DFT results

DFT-r2SCAN run on CsH₃O₆P₂ [P1̄] finished: number of 2p electrons per oxygen atom in filled states = 5.0, centroid of the occupied O 2p PDOS (E_VBM = 0) = -3.09 eV